Simulation summary

compound & case & theory & remark & result \\
\hline
rhombohedral lanthanum aluminate & Mg_Al center, total magnetic moment 3 μB for q = +2 and 2 μB for q = +1 & HISS & such values missed their lab check & energy of the effective phonon mode at charge +2, 1D configuration coordinate for the +2/+1 transition 30 meV; Franck–Condon energy EFC in final charge state +1, from the ground-state geometry of initial charge state +2 1.59 eV; Huang–Rhys factor S for relaxation in charge state +1 from the geometry of charge state +2 40; energy of the effective phonon mode at charge +1, 1D configuration coordinate for the +2/+1 transition 35 meV; emission FWHM at 0 K for electron capture in charge state +2 0.66 eV \\
non-crystalline In–Ga–Zn oxide with [In]:[Ga]:[Zn] = 4:1:1 & O atom (bonded to 3 In and 1 Zn; 3.96 Å from the defect) at interstitial H (charge +1; as a hydroxyl; nearest metals Ga at 2.7 Å, In at 2.7 Å, In at 2.8 Å, In at 2.9 Å and In at 3.0 Å) & HSE06 on r²SCAN geometries & such values missed their lab check; a learned potential made the glass; includes a lasting rearrangement of the glass & nuclear quadrupole coupling constant C_Q of ¹⁷O -4.18 MHz \\
low-density non-crystalline InGaZnO4 (mass density 4.75 g/cm³) & O atom (neighbours In at 2.06 Å (which has 5 O), In at 2.09 Å (5 O), In at 2.13 Å (6 O)), defect-free cell from quench 3, reconstructed into a lower-energy geometry, 1 eV spectral smearing, energy scale anchored to the experimental peak of ZnO & r²SCAN with a full core hole & such values missed their lab check; a learned potential made the glass & leading-edge position of the O K-edge XAS at σ_abs = 0.25 Mb 531.10 eV; centre of gravity of the oxygen K-edge X-ray absorption spectrum over 528–548 eV 538.34 eV; photon energy of the 1st of 3 absorption maxima at the oxygen K edge 533.4 eV; position of the 2nd of 3 oxygen K-edge absorption peaks 536.1 eV; energy of the 3rd of 3 absorption maxima at the oxygen K edge 539.2 eV \\
Re on W's site in amorphous Ta40W35Si25 & mean over sites & PBEsol on r²SCAN geometries & not checked against measurements; a learned potential made the glass; only 2 sites gave a value; sites were chosen for an easy hop of the host's atom & binding energy with an adjacent tungsten vacancy, positive when binding is favorable 0.06 eV; Em into a neighbouring V_W 1.52 eV; relative activation energy for vacancy hopping vs W (barrier difference less binding) -0.03 eV \\
OH-terminated α-cristobalite SiO2(101) with 4.9 single Si-OH groups per nm² & band of the rock of CH3 bonded to Si (the highest in wavenumber of 3 such; 3 modes per cell) at the reacting site before the step O-SiMe3* + GaMe3 → O-GaMe2* + SiMe4 (earlier: SiMe3(NMe2) binds at O-H and loses NMe2 as HNMe2), lateral cell size 1.6 nm² & r²SCAN+rVV10 & such values missed their lab check in r2SCAN+rVV10 & harmonic wavenumber of the lowest mode in the band 852 cm⁻¹; highest harmonic frequency in the band 876 cm⁻¹; harmonic infrared absorption frequency for surface-normal polarisation 875 cm⁻¹; harmonic frequency for in-plane polarization 855 cm⁻¹ \\
Ta substituting for Al at the Σ3 (111)[1-10] symmetric tilt grain boundary in CsCl-type RuAl & one solute atom per 0.62 nm² & DFT-PBEsol & not checked against measurements & energy of the solute at its most stable segregation site minus that on a substitutional site in bulk RuAl 0.56 eV \\
NiCp(NO) adsorbed on Ni/Si-terminated NiSi(111) precovered with 7.8 Ni per nm² & 1.16 nm² cell & r²SCAN+rVV10//rev-vdW-DF2 & the same calculation in rev-vdW-DF2 missed its lab check on clean surfaces & adsorption energy (negative values indicate binding) -3.82 eV \\
wurtzite gallium nitride & Zn_Ga-Va_Ga, charge -1, spin 3/2, about C1 symmetry, nucleus: Ga with 4 N at 1.90 to 1.96 Å, 1.9 Å from the atom with the most spin & PBEsol on HSE06 geometries & - & ⁶⁹Ga quadrupole coupling constant -12.4 MHz; Voronoi spin population of the atom 0.001 electrons \\
amorphous In-Ga oxide (In:Ga = 3:1) & In atom (bonded to 6 O; to 7 O without the defect; 2.44 Å from the defect) at an O vacancy holding one H (charge +1; as H on metal; the missing O was bonded to 4 In; nearest metals In at 2.0 Å, In at 2.2 Å, In at 2.4 Å, In at 2.6 Å and In at 3.3 Å) & LAK on r²SCAN geometries & such values missed their lab check, which had only other elements; a learned potential made the glass & indium-115 quadrupolar coupling C_Q -202 MHz \\
fivefold site on the (01-12) surface of CrF3 & reaction Cr* + 3 F* + 2 Hacac(g) → Cr vacancy + CrF(acac)2(g) + 2 HF(g) at a top Cr atom (originally bonded to 5 F), lateral cell area of 1.27 nm² & rev-vdW-DF2//r²SCAN+rVV10 & r2SCAN+rVV10 missed its lab check on which materials etch; includes a rearrangement of the surface; its electronic state is in doubt & overall reaction energy per atom removed 3.67 eV \\
Ge(110) with a monolayer of H (one on each outermost Ge atom) & etch step (*Ge)(*GeH)2Ge(OH) + H2O(g) → (*GeH)2Ge(OH)2 + *GeH (H2O breaking the Ge-Ge back bond), periodic slab with a lateral area of 1.36 nm² & r²SCAN+rVV10 & the saddle covers only part of the step & change Δp in the outward component of the cell's electric dipole moment from the starting surface to the activated complex 0.22 e Å; Hirshfeld charge on the reacting O atom at the transition state -0.19 e; Hirshfeld charge on the reacting H atom at the transition state 0.03 e \\
diffusion of the pair of substitutional Si and a vacancy on Al sites along the coincidence interface of Al3Sc(111) with O-terminated α-quartz SiO2(0001) & surface cell ratio 3:4, misorientation 30°, ε1 = 1.7% and ε2 = 1.7% in SiO2 & DFT-PBEsol & the same calculation in r2SCAN missed its lab check; an idealized interface; a lower structure may exist & ΔEm ([10-1]) 2.19 eV; ΔEm ([-12-1]) 2.19 eV; lowest-direction migration energy relative to bulk 1.13 eV; migration barrier in the easiest direction minus the bulk's, plus the segregation energy -0.68 eV \\